1. MgMn$_{4}$O$_{8}$ (magnesium manganese oxide) (#5), O-site N (site 4 of 4), 1 in 16: HLE17 (remark: doubtful) net spin magnetisation per cell 1.004 μB, largest single-site spin moment (m$_{max}$) 3.787 μB
2. intermetallic Co$_{3}$Ni$_{3}$Cu (#176), (10-10) face, 11.3 Å film: LDA work function 4.49 eV
3. Co$_{2}$NiSi$_{3}$ (cobalt nickel silicide), (11-20) slab, about 8 Å thick ({110} on the underlying cubic axes): PBEsol work function 4.90 eV
4. ordered W$_{0.5}$Mo$_{0.5}$S$_{1.25}$Te$_{0.75}$ (#156), neutral Te vacancy (site 3 of 3), 48-atom cell: HISS calculated largest spacing between adjacent energy levels near the Fermi level 0.331 eV, calculated ε(lowest unoccupied) − ε(highest occupied) 0.331 eV